Computed values

CaIn2Se4 in P-42m by PET-OMat-S (machine-learned potential) → bulk modulus B 25 GPa
NiCu₆ in No. 148 by DFT (r2SCAN) → bulk modulus B 173 GPa